Computed values

Calculations on gaseous LaCp (name: (cyclopentadienyl)lanthanum) with binary-encounter-Bethe (BEB) theory on G0W0 levels//ωB97X-D3(BJ) (remark: not checked against measurements; a ground state's spin is unsure; spin-contaminated) yield a total electron-impact ionization cross section Q<sub>ion</sub>(8 eV) of 3.72 Å², a total electron-impact ionization cross section Q<sub>ion</sub>(10 eV) of 5.83 Å², a total electron-impact ionization cross section Q<sub>ion</sub>(12 eV) of 7.69 Å², a total electron-impact ionization cross section Q<sub>ion</sub>(15 eV) of 10.3 Å², a total electron-impact ionization cross section Q<sub>ion</sub>(20 eV) of 13.8 Å² and a total electron-impact ionization cross section Q<sub>ion</sub>(30 eV) of 18.2 Å².
Calculations on gaseous TaCl4 (name: tantalum tetrachloride) with binary-encounter-Bethe (BEB) theory on G0W0 levels//ωB97X-D3(BJ) (remark: not checked against measurements) yield a total electron-impact ionization cross section Q<sub>ion</sub>(8 eV) of 0.0433 Å², a total electron-impact ionization cross section Q<sub>ion</sub>(10 eV) of 0.264 Å², a total electron-impact ionization cross section Q<sub>ion</sub>(12 eV) of 0.463 Å², a total electron-impact ionization cross section Q<sub>ion</sub>(15 eV) of 2.59 Å², a total electron-impact ionization cross section Q<sub>ion</sub>(20 eV) of 7.22 Å² and a total electron-impact ionization cross section Q<sub>ion</sub>(30 eV) of 13.0 Å².